DFT results

GGA-PBEsol gives the band of the rock of CH3 bonded to Al (the 2nd highest in wavenumber of 3 such; 2 modes per cell) at the reacting site after the step Si-H* + AlMe3 → Si-AlMe2* + CH4 on H-passivated Si(100)-2×1 surface made up of H–Si–Si–H dimers (slab model with a cell area of 1.2 nm²) (remark: not checked against measurements; the product may have lower forms; rough, from few k-points) an in-plane IR intensity per cell (x + y) of 44 km/mol.
GGA-PBEsol predicts that the band of the skeletal bend at CH bonded to two C and Hf (mixed with the skeletal bend at Hf bonded to five C, two N and O; bend of CH bonded to two C and Hf; the higher in wavenumber of 2 such; 2 modes per cell) at the reacting site before the step O-H* + O-Hf(C5H5)(NMe2)2* → (O)2Hf(C5H5)(NMe2)* + HNMe2 (earlier: HfCp(NMe2)3 binds at O-H and loses NMe2 as HNMe2) on amorphous SiO2 with 4.1 OH per nm² (1.5 nm² cell) (remark: not checked against measurements; one small patch, and a learned potential made the glass; rough, from few k-points) has an in-plane IR intensity per cell (x + y) of 2.1 km/mol.
GGA-PBEsol predicts that the band of the rock of CH3 bonded to N (the 2nd highest in wavenumber of 4 such; one mode per cell) at the reacting site after the step N-H* + SiMe2(NMe2)2 → N-SiMe2(NMe2)* + HNMe2 on β-Si3N4(0001) with surface densities of 6.0 nm⁻² for NH2 and 6.0 nm⁻² for NH (slab model with a cell area of 1.5 nm²) (remark: not checked against measurements; the product may have lower forms; rough, from few k-points) has an in-plane IR intensity per cell (x + y) of 1.8 km/mol.